We ran DFT-r2SCAN on intermetallic LuGa2 [Imma, orthorhombic] and found that its phonon energy below which half of the resistivity at 77 K lies is 12 meV.

When CaZn4 [I4/mmm] is calculated with DFT-r2SCAN, the phonon energy below which half of the resistivity at 77 K lies is 8.4 meV.

We ran PBEsol+SOC on intermetallic LaPt [Cmcm, orthorhombic] and found that its phonon energy below which half of the resistivity at 77 K lies is 8.4 meV.

We ran DFT-r2SCAN on Zr3Cu4Ge2 (zirconium copper germanide) [P-62m, hexagonal] and found that its phonon energy below which half of the resistivity at 77 K lies is 16 meV.